DFT results

yttrium tantalum oxide YTa3O9 (space group P21/m, no. 11), temperature: 300 by HSE06 -> component of the lattice thermal conductivity tensor along c at room temperature (DFT-HSE06, BTE) 4.25 W m⁻¹ K⁻¹